Simulation summary

At the RPBE//rev-vdW-DF2 level, the reaction Mo((CH3)3CN)2(N(CH3)2)2* → Mo((CH3)3CN)2(CH3NCH2)(N(CH3)2)* + H* on Mo(321) precovered with 3.0 N(CH3)2 per nm² (supercell area of 1.67 nm²) (remark: it binds differently on the clean surface; the clean surface's value is doubtful; further bonds break past the saddle) shows a transition-state destabilisation relative to the clean surface, both energies referenced to the gas (positive = less stable) of 7.35 eV.

At the r2SCAN+rVV10//rev-vdW-DF2 level, HCOOH* → HCOO* + H* on Cp-precovered Ir(111) (1.9 Cp/nm²) (supercell area of 1.61 nm²) (remark: the same calculation in rev-vdW-DF2 missed its lab check on clean surfaces' barriers; the layer has a lower arrangement that the search missed; the clean surface's cell may differ in width) shows a transition-state destabilisation relative to the clean surface, both energies referenced to the gas (positive = less stable) of -0.09 eV.

At the r2SCAN+rVV10//rev-vdW-DF2 level, I abstraction from CH3CH2I* forming C2H5* and I* on Ru(0001) functionalized with 2.5 acac per nm² (1.59 nm² cell, acac: acetylacetonate) (remark: the same calculation in rev-vdW-DF2 missed its lab check on clean surfaces' barriers; the clean surface's cell may differ in width) shows a transition-state destabilisation relative to the clean surface, both energies referenced to the gas (positive = less stable) of 0.03 eV.

According to rev-vdW-DF2, HCHO* → CH2* + O*, Rh(111), 2.5 Me-amd nm⁻² precoverage (1.57 nm² cell, Me-amd: N,N'-dimethylacetamidinate) (remark: this method missed its lab check on clean surfaces' barriers; the clean surface's cell may differ in width) has a transition-state destabilisation relative to the clean surface, both energies referenced to the gas (positive = less stable) of -0.02 eV.

At the rev-vdW-DF2 level, the reaction Ti(N(CH3)2)4* → Ti(CH3NCH2)(N(CH3)2)3* + H* on Si-terminated C54-TiSi2(111) precovered with 7.7 CH3 per nm² (supercell area of 1.82 nm²) (remark: this method missed its lab check on clean surfaces' barriers; the surface itself rearranges; it binds differently on the clean surface) shows a transition-state destabilisation relative to the clean surface, both energies referenced to the gas (positive = less stable) of 1.78 eV.

According to r2SCAN+rVV10//rev-vdW-DF2, the reaction H2O* + O* → 2 OH* on Si-terminated TaSi2(10-12) precovered with 11.8 O per nm² (1.53 nm² cell) (remark: the same calculation in rev-vdW-DF2 missed its lab check on clean surfaces' barriers; the layer has a lower arrangement that the search missed; the surface itself rearranges; the layer rearranges into a lower form than its reference; the barrier may be too low, as DFT didn't follow the whole path) has a transition-state destabilisation relative to the clean surface, both energies referenced to the gas (positive = less stable) of -0.62 eV.